DFT results

Q: What does HSE06 hybrid DFT give for the W_Mo defect in an MIM stack of amorphous Al₂O₃ between Mo(110) electrodes with an excess of 6.2 O/nm² (electrode termination layer at interface 1, bonded to 6 Mo and 3 O atoms, sheet density 8.9×10¹³/cm²) (remark: one site in one model; another form of the defect shifts it differently; only its sign was checked against measurements)?
A: The electron injection barrier shift (positive = EWF increase) is -0.02 eV.

Task: estimate the DFT (PBEsol) result for the O site occupied by Cl in a stack of amorphous HfO₂ between two TiN(001) contacts (2.4 Å from the outermost atomic plane of the electrode at interface 1, coordinated by 2 Hf and 1 Ti, 8.6×10¹³ cm⁻²) (remark: one site in one model; includes a wider rearrangement of the stack; only its sign was checked against measurements).
Answer: electron injection barrier shift (positive = EWF increase) -0.08 eV

Q: What does r2SCAN meta-GGA give for Mg_Hf in a stack of (010)-oriented m-HfO₂ between (110)-oriented Mo electrodes (2.8 Å from the outermost atomic plane of the electrode at interface 1, coordinated by 1 Mo and 5 O, 9.4×10¹³ cm⁻²) (remark: one site in one model; includes another atom's leaving its site; another form of the defect shifts it differently; only its sign was checked against measurements)?
A: The electron injection barrier shift (positive = EWF increase) is 0.03 eV.

Task: estimate the r2SCAN meta-GGA result for interstitial N in a stack of amorphous ZrO₂ between TiN(001) electrodes with 5.2 extra O per nm² (interface 1, 0.9 Å from the electrode's surface plane, 8.6×10¹³ /cm²) (remark: one site in one model; only its sign was checked against measurements).
Answer: electron injection barrier shift (positive = EWF increase) -0.06 eV